Calculated properties

SrY2F8 (strontium yttrium fluoride) (P4/mmm, No. 123), V_F (q = 0), 33-atom cell by DFT-PBEsol → total magnetic moment per cell 1 μB, maximum spin magnetic moment on a single atom 0.062 μB
Ba3Ti2MnO9 (barium titanium manganese oxide) (P-3m1, No. 164), V_Ti (q = 0), 30-atom cell by EV93 (remark: doubtful: the moment doesn't fit the electron count, so bands are partly filled on this k-mesh) → total magnetic moment per cell 6.105 μB, maximum spin magnetic moment on a single atom 2.624 μB
ordered Pb3SnS3.5Se0.5 (Pmmm, No. 47), Cu_Sn, 1 in 4 by DFT-HSE06 (remark: doubtful) → total magnetic moment per cell 0.000 μB, maximum spin magnetic moment on a single atom 0.000 μB
Cs3HSe2O8 (C2/m), P substituting for O (site 2 of 3), 12.5% P by TASK → total magnetic moment per cell 0.999 μB, maximum spin magnetic moment on a single atom 0.450 μB
dicalcium aluminate (Ima2, No. 46), Rh_Ca, 1 in 8 by DFT-PBEsol → total magnetic moment per cell 1 μB, maximum spin magnetic moment on a single atom 0.600 μB
Sr4HfO6 (strontium hafnium oxide) (R-3c, No. 167), H_i (q = 0), 44-atom cell by r2SCAN+D3(BJ) (remark: doubtful) → total magnetic moment per cell 0.987 μB
tetragonal lanthanum vanadate (I41/amd, No. 141), Na_V, 1 in 6 by DFT-r2SCAN (remark: doubtful: two programs disagree under PBEsol) → total magnetic moment per cell 2 μB, maximum spin magnetic moment on a single atom 0.621 μB
Sc3Co2Ga intermetallic (P4/mmm, No. 123), V_Sc (q = 0) (13-fold site), 24-atom cell by HSEsol (remark: doubtful) → total magnetic moment per cell 3.108 μB
Li2O (Fm-3m), Mo substituting for Li, 1 in 32 by r2SCAN+rVV10 → total magnetic moment per cell 5 μB, maximum spin magnetic moment on a single atom 3.387 μB
Y3Sc3In2N8 (yttrium scandium indium nitride) (Pm, No. 6), Hg_In (site 1 of 2), 1 in 4 by r2SCAN+rVV10 → total magnetic moment per cell 0.964 μB, maximum spin magnetic moment on a single atom 0.156 μB
Ba3MgTaNbO9 (P3m1, No. 156), V_Ba (q = 0) (site 3 of 3), 30-atom cell by DFT-r2SCAN → total magnetic moment per cell 2 μB, maximum spin magnetic moment on a single atom 0.386 μB
chalcopyrite silver thiogallate, Pd_Ag, 12.5% Pd by r2SCAN+rVV10 → total magnetic moment per cell 1 μB, maximum spin magnetic moment on a single atom 0.568 μB
Cs4FeO3 (cesium iron oxide) (P-1, No. 2), Ga_Fe, 1 in 4 by r2SCAN+rVV10 → total magnetic moment per cell 13 μB, maximum spin magnetic moment on a single atom 3.300 μB
CsAuNH3 (C2/c, No. 15), Cd_Au, 1 in 8 by DFT-r2SCAN (remark: doubtful) → total magnetic moment per cell 0.335 μB, maximum spin magnetic moment on a single atom 0.018 μB
ZrTeS4, Sb substituting for S (next to 2 Te and 1 Zr) in a sheet, 1 in 48 by DFT-r2SCAN → total magnetic moment per cell 1 μB, maximum spin magnetic moment on a single atom 0.346 μB
γ-yttrium pyrosilicate, In_Si, 1 in 8 by DFT (LDA) → total magnetic moment per cell 1 μB, maximum spin magnetic moment on a single atom 0.206 μB
AlTiNbO6 (aluminum titanium niobium oxide) (Cc, No. 9), Cd_Al, 1 in 4 by DFT-PBEsol → total magnetic moment per cell 1 μB, maximum spin magnetic moment on a single atom 0.529 μB
Ba2CuGe2O7 (P-421m, No. 113), F_O (next to 2 Ge), 1 in 28 by HISS → total magnetic moment per cell 3 μB
KBaVF6 (potassium barium vanadium fluoride) (P3m1, No. 156), Li_i (q = 0), 27-atom cell by DFT-r2SCAN → total magnetic moment per cell 7 μB, maximum spin magnetic moment on a single atom 1.978 μB
corundum (aluminum oxide), Mn_Al, 1 in 16 by DFT-PBEsol → total magnetic moment per cell 4 μB, maximum spin magnetic moment on a single atom 3.580 μB
Gd2GeO5 (P21/c, No. 14), Rh_Ge, 1 in 4 by DFT-PBEsol → total magnetic moment per cell 57 μB, maximum spin magnetic moment on a single atom 6.868 μB
ordered Mg0.4Cd0.6S0.2Se0.8 (Imm2, No. 44), V_Cd (q = 0) (next to 1 S and 3 Se), 30-atom cell by vdW-DF2 (remark: doubtful: the moment doesn't fit the electron count, so bands are partly filled on this k-mesh) → total magnetic moment per cell 1.546 μB, maximum spin magnetic moment on a single atom 0.374 μB
iron(III) niobate (C2/m, No. 12) by SCAN+rVV10 → total magnetic moment per cell 30 μB, maximum spin magnetic moment on a single atom 4.149 μB
BeGaAlSe4 (beryllium gallium aluminum selenide) (I-4, No. 82), Pb_Al, 1 in 8 by DFT-r2SCAN (remark: doubtful: the moment doesn't fit the electron count, so bands are partly filled on this k-mesh) → total magnetic moment per cell 0.750 μB, maximum spin magnetic moment on a single atom 0.090 μB
AgAlO2 (P63/mmc), Ru substituting for Al, 1 in 8 by DFT-r2SCAN → total magnetic moment per cell 1 μB, maximum spin magnetic moment on a single atom 0.714 μB
ordered Ag2S0.5Se0.5 (P4mm, No. 99), Co_Ag, 1 in 16 by DFT-PBEsol → total magnetic moment per cell 2 μB, maximum spin magnetic moment on a single atom 1.659 μB
Bi2Se3O10 (C2/c), Au substituting for Se (4-fold site), 1 in 6 by r2SCAN+SOC → total magnetic moment per cell 2.913 μB, maximum spin magnetic moment on a single atom 0.438 μB, maximum absolute m_orb over all atomic sites 0.018 μB
BiVO4 (Pnna), W substituting for V, 1 in 8 by PBEsol+U → total magnetic moment per cell 1 μB, maximum spin magnetic moment on a single atom 0.603 μB
LiMgH3 (lithium magnesium hydride) (R-3, No. 148), Zn_Li, 1 in 8 by MGGAC (remark: doubtful: the moment doesn't fit the electron count, so bands are partly filled on this k-mesh) → total magnetic moment per cell 0.846 μB, maximum spin magnetic moment on a single atom 0.227 μB
cubic double perovskite Ba2UZnO6, U_Ba (q = 0), 40-atom cell by DFT-PBEsol → total magnetic moment per cell 4 μB
AgCl (R3m), S substituting for Cl (site 2 of 4), 1 in 16 by DD-RSH-CAM (remark: doubtful) → total magnetic moment per cell 1 μB
ordered HfS0.25Se1.75 (Pm, No. 6), Ta_Hf (site 3 of 4), 1 in 8 by DFT (LDA) (remark: doubtful: the moment doesn't fit the electron count, so bands are partly filled on this k-mesh) → total magnetic moment per cell 0.553 μB, maximum spin magnetic moment on a single atom 0.210 μB